Simulation summary

RPBE on rescaled PBEsol geometries gives the step along [1-10] on the (110) surface of Cu (Fm-3m) (unreconstructed, one layer high) (remark: the same calculation in r2SCAN+rVV10 missed its lab check; not converged with the slab's thickness or the k-mesh) an isolated-step energy per unit length (extrapolated from terrace widths of 5.4 to 16.1 Å) of -2.1 meV/Å.
DFT-r2SCAN predicts that antisite N on the Ga sublattice (NGa) in wurtzite gallium(III) nitride (P6₃mc) (charge 0, C3v symmetry, local vibrational mode: the 2nd highest of 4 found about its light atoms, degenerate, in a phonon gap) (remark: the structure may be metastable in r2SCAN; further local modes may be missing; may depend on the cell's size and k-points) has a proportion of the vibrational mode's kinetic energy localised on the nitrogen of the defect of 0.41, a share of the mode's kinetic energy (on an N 1.55 Å from the defect's N, the highest in share of 3 such) of 0.21, a share of the mode's kinetic energy (on an N 1.55 Å from the defect's N, the 2nd highest in share of 3 such) of 0.15, a share of the mode's kinetic energy (on an N 1.55 Å from the defect's N, the 3rd highest in share of 3 such) of 0.07 and an inclination to the c axis of the motion of the nitrogen atom in the defect of 24 °.
rev-vdW-DF2 gives O substituting for one Co atom at a depth of 0.9 Å in Co/Si-terminated CoSi(100) (O moves off-site on relaxation) (remark: this method missed its lab check on pure metals) an energy of segregation from the corresponding site 4.3 Å deep to this site (negative if favorable) of -2.42 eV.
DFT-r2SCAN gives CaCu5-type Cu₅Y (remark: not checked against measurements) a ρλ along the a axis at constant λ of 13.4 ×10⁻¹⁶ Ω m², a ρλ along the c axis at constant λ of 6.11 ×10⁻¹⁶ Ω m² and a ρλ averaged over directions at constant λ of 9.59 ×10⁻¹⁶ Ω m².
r2SCAN+rVV10 predicts that antipolar orthorhombic (Pbca) Hf0.5Zr0.5O2 with Al on 12.5% of the cation sites, Ti on 6.25% of the cation sites and compensating vacancies on 3.12% of the O sites (stress-free, one quasi-random Hf13Zr13Al4Ti2O62 cell) (remark: not checked against measurements; a more distorted form of the stress-free polar phase is lower) has an energy relative to the polar orthorhombic Pca2_1 phase of 12.0 meV per formula unit.
r2SCAN+rVV10 gives one H2 molecule in non-crystalline Si₂N₂O (most stable site in a single supercell, center 2.7 Å from the nearest unperturbed host atom, shortest guest–host distance d(H–N) = 2.36 Å) (remark: not checked against measurements; a learned potential made the glass) a solution energy (relative to the free gas, negative if bound) of -0.07 eV and a zero-point energy correction to the solution energy of 0.10 eV.
HISS predicts that an O vacancy in amorphous InGaZnO4 (cooled at 270 K/ps) (168-atom sample no. 6, Fermi level at the conduction band minimum, against ½O2) (remark: a learned potential made the glass; not checked against measurements) has a formation energy of the energetically most favourable site, charge +2 of 2.82 eV and a formation energy of the energetically most favourable site, charge 0 of 2.57 eV.
scalar-relativistic PBE0 gives a single gas-phase pair of neutral Au and Tl atoms (most stable electronic state found, E = 0 for the dissociated atoms) (remark: not checked against measurements; lacks spin-orbit coupling, which matters here) an interatomic potential at 1.2 Å of 163.7 eV, an interatomic potential at 1.3 Å of 107.4 eV, an interatomic potential at 1.4 Å of 70.68 eV, an interatomic potential at 1.5 Å of 45.75 eV, an interatomic potential at 1.6 Å of 28.96 eV and an interatomic potential at 1.8 Å of 10.27 eV.
binary-encounter-Bethe (BEB) theory on Hartree-Fock orbitals with an ωB97M-V threshold gives gaseous Fe(OH)(Me-amd) (name: (N,N'-dimethylacetamidinato)(hydroxo)iron) (remark: not checked against measurements; Hartree-Fock's electronic state may differ from DFT's) a Maxwellian electron-impact ionization rate coefficient at T_e = 2 eV of 7e-16 m³/s, a Maxwellian electron-impact ionization rate coefficient at T_e = 3 eV of 4.2e-15 m³/s, a Maxwellian electron-impact ionization rate coefficient at T_e = 5 eV of 2.4e-14 m³/s and a Maxwellian electron-impact ionization rate coefficient at T_e = 10 eV of 1.2e-13 m³/s.
DFT-r2SCAN gives H interstitial in amorphous In-Zn-O (In:Zn = 1:2) (charge state -1, H bonded to Zn (1.60 Å) and In (2.25 Å), closest O 2.44 Å away from H) (remark: a learned potential made the glass; this method's wavenumbers just missed their lab check) an ω_max of H (harmonic) of 1667 1/cm and a q_Bader(H) of -0.44 e.
rev-vdW-DF2//r2SCAN+rVV10 predicts that the reaction Si2H6(g) → Si2H5* + H* (dissociative adsorption) at the two atoms of one dimer (bare Ge and bare Ge) on clean Ge(001)-2×1, strained by −1.5% in its plane (2.48 nm² cell) (remark: r2SCAN+rVV10 missed its lab check on barriers) has an activation energy with respect to the adsorbed reactant of 0.59 eV, an energy of the transition state above the separated reactants of 0.18 eV, a ΔE‡_rev of 1.54 eV and an energetic span of the reaction path (largest rise from any state to a later one) of 0.59 eV.
r2SCAN+rVV10 gives anatase TiO₂ with 1 Ti replaced by Zr in a supercell of 8 formula units (biaxially strained (101) film, ε = +2%, space group P1) (remark: not checked against measurements) an average bond length d_av of Ti of 1.956 Å, a min. Ti bond length of 1.879 Å, a Ti-site ECoN of 5.8, a greatest distance of any Ti atom from its ideal site of 0.11 Å, an average bond length d_av of Zr of 2.073 Å and a min. Zr bond length of 2.033 Å.